DFT results

At the DFT-r2SCAN level, an O atom (bonded to 1 In, 2 Ga and 1 Zn at 1.86 to 2.37 Å) in InGaZnO4 (amorphous) (pristine structure from quench run 4) (remark: such values missed their lab check; a learned potential made the glass; the sign means little, as η is near 1) shows a ¹⁷O quadrupolar coupling constant C_Q of 2.96 MHz and an EFG tensor asymmetry of 0.97.